DFT results

Compound & Space group & Case & Functional & Remark & Net spin moment of the cell [μB] & Largest spin moment on one atom [μB] \\
\hline
Ba$_2$HfZrO$_6$ & Fm$\bar{3}$m, #225 & neutral Hf$_{i}$, 40 atoms/cell & WC & doubtful: the moment doesn't fit the electron count, so bands are partly filled on this k-mesh & 1.785 & 0.762 \\